DFT results

Within transition-state theory on rev-vdW-DF2//r2SCAN+rVV10, the reaction Hf(MeCp)2Me(OMe) → Hf(MeCp)2(OMe)* + Me* (Hf(MeCp)2Me(OMe) = methoxo(methyl)bis(methylcyclopentadienyl)hafnium) at a full inhibitor layer of butylphosphonic acid (bound by BuPO3H2 → PC4H10O3* + ½ H2; 5.7 per nm²), less one molecule per cell, on clean ruthenium (0001) surface (1.57 nm² supercell, gas pressure 10 Pa) (remark: not checked against measurements; a surface atom is drawn up, over an unknown barrier; from a constrained structure, not a true saddle; its electronic state is in doubt; the reference layer relaxed to a lower form; with estimated vibrations) is found to have a log10 of the rate constant from the adsorbed state in s⁻¹ at 250 °C of -65.0.

The reaction O-H* + Ru(chd)(CO)3 → O-Ru(CO)3(chd·H)* (Ru(chd)(CO)3 = tricarbonyl(1,3-cyclohexadiene)ruthenium) at a full inhibitor layer of acetic acid (bound by AcOH + OH* → C2H3O2* + H2O; 0.7 per nm²) on SiOCH model surface of methylated a-SiO2 (2.8 Si-CH3/nm², 1.4 OH/nm²) (1.45 nm² supercell, gas pressure 10 Pa) was studied in transition-state theory on rev-vdW-DF2//r2SCAN+rVV10 (remark: not checked against measurements; a higher saddle may lie on the way; an unconfirmed saddle; one patch of a glass that a learned potential made; the slab may have a lower form; with estimated vibrations), where its log10 of the rate constant from the adsorbed state in s⁻¹ at 250 °C equals -14.9.

The reaction [C3H7O]* + HfCl4 → Cl* + [C3H7O]HfCl3 at a full inhibitor layer of isopropanol (bound by iPrOH → C3H7O* + ½ H2; 4.0 per nm²) on clean tungsten (110) surface (1.48 nm² supercell, gas pressure 10 Pa) was studied in transition-state theory on rev-vdW-DF2//r2SCAN+rVV10 (remark: not checked against measurements; a higher saddle may lie on the way; an unconfirmed saddle; with estimated vibrations), where its log10 of the rate constant from the adsorbed state in s⁻¹ at 250 °C equals -1.2.

Within transition-state theory on optB88-vdW//r2SCAN+rVV10, the reaction Hf(NMe2)4 → Hf(NMe2)3* + NMe2* (Hf(NMe2)4 = tetrakis(dimethylamido)hafnium) on hydroxylated monoclinic ZrO2(-111) with 4.5 bridging OH nm⁻² (1.33 nm² supercell, gas pressure 10 Pa) (remark: r2SCAN+rVV10 missed its lab check on sticking probabilities; includes a rearrangement of the surface; with estimated vibrations) is found to have a log10 of the rate constant from the adsorbed state in s⁻¹ at 250 °C of 2.0.

The reaction [C2H3O2]* + Ru(cymene)(chd) → [C2H3O2]Ru(cymene)* + chd (Ru(cymene)(chd) = (1,3-cyclohexadiene)(p-cymene)ruthenium) at a full inhibitor layer of acetic acid (bound by AcOH + NH2* → C2H3O2* + NH3; 4.3 per nm²), less one molecule per cell, on a-Si3N4 surface bearing 4.3 NH2 groups and 4.3 NH groups per nm² (1.16 nm² supercell, gas pressure 10 Pa) was studied in transition-state theory on HSE06-D3(BJ)//r2SCAN+rVV10 (remark: not checked against measurements; from a constrained structure, not a true saddle; its edge-sharing tetrahedra may be unusually reactive; one patch of a glass that a learned potential made; the slab has a lower form; the true top may be higher; with estimated vibrations), where its log10 of the rate constant from the adsorbed state in s⁻¹ at 250 °C equals -17.6.

Within transition-state theory on rev-vdW-DF2//r2SCAN+rVV10, the reaction [C4H12NSi]* + Mo(NtBu)2(NMe2)2 → NMe2* + [C4H12NSi]Mo(NtBu)2(NMe2)* (Mo(NtBu)2(NMe2)2 = bis(tert-butylimido)bis(dimethylamido)molybdenum) at a full inhibitor layer of bis(dimethylamino)dimethylsilane (bound by SiMe2(NMe2)2 → SiC4H12N* + C2H6N*; 1.1 per nm²) on bare TiN(100) (1.78 nm² cell, gas at 10 Pa) (remark: not checked against measurements; its electronic state is in doubt; with estimated vibrations) is found to have a log10 of the rate constant from the adsorbed state in s⁻¹ at 250 °C of -18.7.

The reaction C3H9Si* + H2 → C3H10Si + H* at a full inhibitor layer of (diethylamino)trimethylsilane (bound by SiMe3(NEt2) + H* → SiC3H9* + C4H11N; 2.7 per nm²) on amorphous Al2O3 with 7.2 OH per nm² (1.11 nm² cell, gas at 10 Pa) was studied in transition-state theory on HSE06-D3(BJ)//r2SCAN+rVV10 (remark: r2SCAN+rVV10 missed its lab check on layers' densities and losses; one patch of a glass that a learned potential made; the slab has a lower form; with estimated vibrations), where its log10 of the rate constant from the adsorbed state in s⁻¹ at 250 °C equals -11.0.

Within transition-state theory on optB88-vdW//r2SCAN+rVV10, the reaction Hf(NMe2)4 → C8H23HfN4* + H* (by C-H scission; Hf(NMe2)4 = tetrakis(dimethylamido)hafnium) at a full inhibitor layer of butylphosphonic acid (bound by BuPO3H2 → PC4H10O3* + ½ H2; 5.4 per nm²), less one molecule per cell, on clean copper (111) surface (1.48 nm² supercell, gas pressure 10 Pa) (remark: not checked against measurements; a surface atom is drawn up, over an unknown barrier; from a constrained structure, not a true saddle; the inhibitors move aside, over an unknown barrier; the reference layer relaxed to a lower form; with estimated vibrations) is found to have a log10 of the rate constant from the adsorbed state in s⁻¹ at 250 °C of -17.2.

Within transition-state theory on rev-vdW-DF2//r2SCAN+rVV10, the reaction O-[C3H9Si]* + MoCl5 → O-MoCl4* + [C3H9Si]Cl at a full inhibitor layer of (dimethylamino)trimethylsilane (bound by SiMe3(NMe2) + H* → SiC3H9* + C2H7N; 2.5 per nm²), less one molecule per cell, on disordered RuO2/Ru(0001) with 3.8 OH nm⁻², a stand-in for ruthenium's native oxide (1.57 nm² supercell, gas pressure 10 Pa) (remark: not checked against measurements; a surface atom is drawn up, over an unknown barrier; an unconfirmed saddle; its electronic state is in doubt; one patch of a glass that a learned potential made; other bonds change too; with estimated vibrations) is found to have a log10 of the rate constant from the adsorbed state in s⁻¹ at 400 °C of -4.6.

Within transition-state theory on rev-vdW-DF2//r2SCAN+rVV10, the reaction O-H* + HfCp2Cl2 → O-Hf(C5H5)2Cl* + HCl (HfCp2Cl2 = dichlorobis(cyclopentadienyl)hafnium) at a full inhibitor layer of butanethiol (bound by BuSH + OH* → C4H9S* + H2O; 3.3 per nm²) on amorphous HfO2 with 6.7 OH per nm² (1.19 nm² cell, gas at 10 Pa) (remark: not checked against measurements; from a constrained structure, not a true saddle; one patch of a glass that a learned potential made; the products lie above the transition state; the top may be a constrained point on the way into the layer; with estimated vibrations) is found to have a log10 of the rate constant from the adsorbed state in s⁻¹ at 250 °C of -5.1.

The reaction HfCpCl3 → HfCl3* + C5H5* (HfCpCl3 = trichloro(cyclopentadienyl)hafnium) on bare C54-TiSi2(001) (1.57 nm² cell, gas at 10 Pa) was studied in transition-state theory on optB88-vdW//r2SCAN+rVV10 (remark: r2SCAN+rVV10 missed its lab check on sticking probabilities; a higher saddle may lie on the way; includes a rearrangement of the surface; other bonds change too; the slab has a lower form; with estimated vibrations), where its log10 of the rate constant from the adsorbed state in s⁻¹ at 250 °C equals 9.1.